First-principles data

1. dissociation of adsorbed CH₂C(CH₂)NH into CH₂C(CH₂)N* and H* on Al-terminated NiAl(100): harmonic transition-state theory on RPBE//rev-vdW-DF2 200 °C forward rate constant, log10(k/s⁻¹) 1.3, 300 °C forward rate constant, log10(k/s⁻¹) 3.3, 400 °C forward rate constant, log10(k/s⁻¹) 4.8, log10(k_rev/s⁻¹) at 300 °C, per site at unit coverages -3.1
2. the reaction Ti(N(CH3)2)2Cl2* + H* → Ti(N(CH3)2)2Cl* + HCl* on Si-terminated C54-TiSi2(111) precovered with 13.9 H per nm², 1.36 nm² cell: harmonic transition-state theory on optB88-vdW//rev-vdW-DF2 (remark: the same calculation in rev-vdW-DF2 missed its lab check on clean surfaces' barriers; the surface itself rearranges; the barrier may be too high, as the path starts above the reactants' lowest state; the layer rearranges into a higher form than its reference, and a lower one may exist; may include a further rebuilding of the surface; may be too fast, as any rise to the separated fragments isn't counted) 200 °C forward rate constant per site at unit coverages, log10(k/s⁻¹) -11.6, 300 °C forward rate constant per site at unit coverages, log10(k/s⁻¹) -7.2, 400 °C forward rate constant per site at unit coverages, log10(k/s⁻¹) -4.2
3. the reaction CH3OH* → CH3* + OH* on Ir(111) precovered with 7.8 Cl per nm², 1.03 nm² cell: harmonic transition-state theory on RPBE//rev-vdW-DF2 (remark: the layer rearranges into a higher form than its reference, and a lower one may exist; the search may have missed a lower arrangement of the layer; a lower path, on which other bonds change too, may exist; the reactant is unbound in this method, so this means little) 200 °C forward rate constant, log10(k/s⁻¹) -16.3, 300 °C forward rate constant, log10(k/s⁻¹) -11.1, 400 °C forward rate constant, log10(k/s⁻¹) -7.5
4. reaction Ni(CH2CHCH2)(Cp)* + H* → Ni(Cp)* + CH3CHCH2* on Ni/Si-terminated NiSi(111) precovered with 2.6 H per nm², 1.16 nm² cell: harmonic transition-state theory on RPBE//rev-vdW-DF2 (remark: the layer rearranges into a higher form than its reference, and a lower one may exist; the path may rise further; only an estimate, as no saddle converged; may be too fast, as any rise to the separated fragments isn't counted) 200 °C forward rate constant per site at unit coverages, log10(k/s⁻¹) 5.7, 300 °C forward rate constant per site at unit coverages, log10(k/s⁻¹) 6.9, 400 °C forward rate constant per site at unit coverages, log10(k/s⁻¹) 7.7